{"compound": "IrTaZr2", "space_group": "Cmmm", "method": "r²SCAN+D3(BJ)", "density of states within about 0.4 eV of the Fermi energy [states/eV per atom]": 0.838}
{"compound": "GaCr4", "space_group": "I4/m", "method": "MGGAC", "density of states within about 0.4 eV of the Fermi energy [states/eV per atom]": 0.629}
{"compound": "Ir3Ti", "space_group": "R-3m", "method": "PBEsol", "density of states within about 0.4 eV of the Fermi energy [states/eV per atom]": 0.703, "G_Hill [GPa]": 184.6, "VRH-averaged elastic modulus E [GPa]": 466.6, "C11 [GPa]": 625.1, "C12 [GPa]": 206.9, "C13 [GPa]": 156.8}
{"compound": "Ag2Y3Ce", "space_group": "P4/mmm", "method": "HSE12s", "remark": "doubtful: the average over energy may be far from the value at the Fermi level itself, and can even change the other way", "density of states within about 0.4 eV of the Fermi energy [states/eV per atom]": 0.838}
{"compound": "WAlS4", "space_group": "P21/c", "method": "HSE06", "remark": "doubtful: a missing or small moment may come from starting with too little spin, or none", "density of states within about 0.4 eV of the Fermi energy [states/eV per atom]": 0.323}
{"compound": "Nb3Bi", "space_group": "Pm-3n", "method": "r2SCAN", "density of states within about 0.4 eV of the Fermi energy [states/eV per atom]": 0.570, "G_Hill [GPa]": 71.53, "VRH-averaged elastic modulus E [GPa]": 188.0, "C11 [GPa]": 305.5, "C12 [GPa]": 100.5, "C44 [GPa]": 56.04}
{"compound": "Mg6NiPtPd4", "space_group": "I4/mmm", "method": "PBEsol", "density of states within about 0.4 eV of the Fermi energy [states/eV per atom]": 0.301}
{"compound": "Zn2Ni3CoSc6", "space_group": "I4mm", "system": "+1.6% biaxial strain in the (001) plane", "method": "optB86b-vdW", "density of states within about 0.4 eV of the Fermi energy [states/eV per atom]": 0.726}